First-principles data

Sc3NiGa2Al3 (space group P-62m) / PBEsol (remark: without LO-TO splitting) / highest-frequency Γ mode without LO–TO splitting 372 cm⁻¹